Simulation summary

Pb$_{2}$SSe in P4/mmm, tetragonal, biaxially strained by +1.2% in the (001) plane by SCAN → energy relative to the unstrained cell 3.171 meV/atom, mean in-plane stress, positive in tension 1.613 GPa
NbTaNa$_{2}$O$_{6}$ in R3, rhombohedral, biaxially strained by -1% in the (0001) plane by SevenNet-l3i5 (machine-learned potential) → energy relative to the unstrained cell 2.282 meV/atom, mean in-plane stress, positive in tension -2.747 GPa
Al$_{4}$As$_{3}$Sb in Pmm2, orthorhombic, biaxially strained by -2.4% in the (100) plane by PET-MAD-S 1.6 (machine-learned potential) → energy relative to the unstrained cell 11.67 meV/atom, mean in-plane stress, positive in tension -3.281 GPa
γ-Zn$_{3}$P$_{2}$O$_{8}$, +4.5% shear deformation between [001] and [010] by PET-OMat-S (machine-learned potential) → energy relative to the unstrained cell 2.369 meV/atom, shear stress 1.274 GPa
In$_{2}$Sc$_{2}$YN$_{5}$ in Imm2, orthorhombic, uniaxial strain ∥ [100]: -1% by SevenNet-l3i5 (machine-learned potential) → energy relative to the unstrained cell 1.058 meV/atom, uniaxial stress, positive in tension -2.655 GPa
AlGa$_{2}$PAs$_{2}$ in P3m1, trigonal, +2.4% axial strain along [0001] at fixed cross-section by MACE-MPA-0 (machine-learned potential) → energy relative to the unstrained cell 5.537 meV/atom, uniaxial stress, positive in tension 3.202 GPa
Bi4Sb2Te9, sheet, +1% biaxial strain in its plane by PET-OMat-S+D3(BJ) (machine-learned potential) → energy relative to the unstrained cell 1.283 meV/atom, mean in-plane stress, positive in tension 0.629 N/m
hafnium diselenide (HfSe$_{2}$), two-dimensional structure, biaxial strain ε$_{∥}$ = -0.5% by r²SCAN+SOC → energy relative to the unstrained cell 0.717 meV/atom, mean in-plane stress, positive in tension -0.596 N/m
Fe5Ni in R-3m, +1.6% biaxial strain in the (11-20) plane by MEAM (force field) → energy relative to the unstrained cell 2.357 meV/atom, mean in-plane stress, positive in tension 1.466 GPa
GaIn$_{3}$Te$_{4}$ in I422, tetragonal, biaxially strained by +2.25% in the (001) plane by vdW-DF → energy relative to the unstrained cell 4.235 meV/atom, mean in-plane stress, positive in tension 0.727 GPa
AgYLiP$_{2}$ in Pmmm, orthorhombic, uniaxial strain ∥ [010]: +2% by PET-MAD-S 1.6 (machine-learned potential) → energy relative to the unstrained cell 1.095 meV/atom, uniaxial stress, positive in tension 0.842 GPa
InGaN2 in P3m1, +2.4% biaxial strain in the (0001) plane by MACE-MPA-0 (machine-learned potential) → energy relative to the unstrained cell 11.43 meV/atom, mean in-plane stress, positive in tension 5.324 GPa